Computed values

| Compound | Case | Theory | Remark | Areal number density of film N to electrode Al contacts [per nm²] | Minimum distance between N in the film and Al in the electrode [Å] | ⟨d⟩ of N(film)–Al(electrode) contacts [Å] | Areal number density of film Sc to electrode Al contacts [per nm²] | Minimum distance between Sc in the film and Al in the electrode [Å] | ⟨d⟩ of Sc(film)–Al(electrode) contacts [Å] |
|---|---|---|---|---|---|---|---|---|---|
| wurtzite Al₀.₆₇Sc₀.₃₃N(0001) thin-film capacitor with its top and bottom Mo(110) electrodes shorted together | 8 cation planes thick, ordered alloy with zigzag chains of the rarer cation, bcc Mo strained to fit the film, abrupt single-domain model, with Al in place of the metal of the electrode's first plane at its top interface, polarized away from the top interface, at the interface that the polarization points away from | r²SCAN+rVV10 | not checked against measurements; an electrode reconstructed | 10.9 | 1.91 | 1.95 | 12.1 | 2.71 | 3.17 |